First-principles data

According to PBE, chalcopyrite CuInSe₂ (-1% uniaxial deformation along [001]) has a lattice parameter a of 5.892 angstrom, a c of 11.69 angstrom, a crystallographic density Dx of 5.503 g cm⁻³, a mean nearest-neighbor separation of 2.496 angstrom, a shortest Se–neighbor distance in the first coordination shell of 2.442 angstrom and a longest Se–neighbour distance in the first coordination sphere of 2.656 angstrom. As measured, unstrained CuInSe2 (chalcopyrite, I-42d) has a = 5.789, c = 11.612 Å (298 K) and a density of 5.77 g/cm³.
According to PBE, L12 NbZn₃ has a C44 of 109.8 GPa, a Hill-averaged Poisson ratio of 0.241, a longitudinal sound velocity vl (polycrystalline) of 5.656 km/s, a vt (polycrystal) of 3.305 km/s and a θD^el of 441.9 K.
At the WC level, CaCdAsI (Pmm2) shows a conduction-band effective mass of 0.21 m_e.
At the CHGNet 0.3.0 (machine-learned potential) level, FePdAgIn (F-43m) (at 8 GPa) shows a mean atomic volume of 15.9 Å^3/atom.
At the r2SCAN level, 2H-SiC (wurtzite starting geometry) shows an average electronic part of the relative permittivity of 6.582, a directionally averaged long-wavelength refractive index of 2.566 and an optical anisotropy Δn (ne − no) of 0.066. As measured, it has an electronic permittivity of 6.84 (2H, along c) and a refractive index of 2.6686 (2H, at 500 nm). As measured, SiC (α (4H or 6H)) has a size of the birefringence of 0.043 (single crystal, at 589 nm).
According to PBE, LuH₃O₃ (P6₃) (-1.5% isotropic strain within the (112̄0) plane) has a direction-averaged hole mass mh (harmonic mean) of 1.099 m_e.
At the LDA level, AgZn (R3̄m) shows a formation energy of -0.04 eV/atom. Experimentally, AgZn (β-brass (B2), Pm-3m) has a formation enthalpy of -6.27 kJ/mol (298 K).
According to PET-MAD-S 1.6 (machine-learned potential), PbTe (Pm3̄m) has a formation energy of -0.25 eV/atom. Experiment gives PbTe (B1, Fm-3m) a formation enthalpy of -73.2 kJ/mol (298 K).
According to GW (G₀W₀@PBE), B₂NP (R3m) (+1.5% isotropic strain within the (0001) plane) has a calculated min. direct gap of 2.309 eV.
At the LDA level, GaAlAsSb (P3m1) (remark: without LO-TO splitting) shows a highest-frequency Γ mode without LO–TO splitting of 329 cm⁻¹.
At the SevenNet-0 (machine-learned potential) level, MgHfO3 (I4/mcm) shows a mean atomic volume of 12.5 Å^3/atom.
At the PBE level, SnTiO₂ (P6̄) shows a mean atomic volume of 14.7 Å^3/atom.
At the r2SCAN level, Zn₃O₄ (Fd3̄m) shows a density of electronic states g(E) within roughly 0.4 eV on either side of the Fermi level of 0.810 states/eV per atom.
According to PBEsol, PbZrO₃ (P4mm) (remark: doubtful) has a crystallographic density Dx of 7.977 g cm⁻³. In the lab, PbZrO3 (Pbam) shows a density of 8.3 g/cm³.
At the RPBE level, Cu₂O (Pn3̄m) (+2.4% (001) biaxial strain, out-of-plane dimension fixed) shows a strain energy Es of 9.269 meV per atom and an average in-plane stress (tensile positive) of 4.154 GPa.
At the LDA level, ZrMo₃N₄ (Cmmm) shows a density of electronic states g(E) within roughly 0.2 eV on either side of the Fermi level of 0.564 states/eV per atom.
According to PBEsol, Ga₂SbAs (R3m) has a crystallographic density Dx of 5.442 g cm⁻³, a mean nearest-neighbor separation of 2.516 angstrom, a lattice parameter a of 4.171 angstrom, a c of 40.85 angstrom and an average of the 4 shortest interatomic distances from the Sb site of 2.605 angstrom.
According to MACE-MPA-0 (machine-learned potential), Pb₂BiTaO₆ (Fm3̄m) has a formation energy of -1.78 eV/atom.
At the HSE06@PBE level, Al₄N₃F₃ (C2) (-2% isotropic strain within the (001) plane) shows a calculated min. direct gap of 4.631 eV.
At the vdW-DF level, SnGeS₂ (Pmn2₁) shows a B0 of 20 GPa.
At the r2SCAN level, a 2D slab of YLuCl₆ (strained +1.5% along both in-plane axes) shows an E_vac − E_CBM of 2.99 eV.
At the SCAN level, CoFe (Cmmm) (-1% uniaxial strain along [001]) shows a density of electronic states g(E) within roughly 0.2 eV on either side of the Fermi level of 0.489 states/eV per atom, a Fermi velocity averaged over the Fermi surface of 5.718 10⁵ m/s, a spin polarization near the Fermi level of -44.01 %, a maximum spin magnetic moment on a single atom of 2.775 μ_B, a strain energy Es of 1.491 meV per atom and a uniaxial tensile stress (negative in compression) of -2.959 GPa. Experimentally, unstrained CoFe (ordered CsCl type, Pm-3m) has an ordered moment of 3.05 μB (for Fe, approximate).
At the PET-OMAD-S (machine-learned potential) level, GeGa (I4̄m2) shows a formation energy of 0.09 eV/atom.
At the CHGNet 0.3.0 (machine-learned potential) level, B2 CoAl (Pm-3m) (-0.5% biaxial strain in the (001) plane) (remark: without LO-TO splitting) shows a highest-frequency Γ mode without LO–TO splitting of 224 cm⁻¹.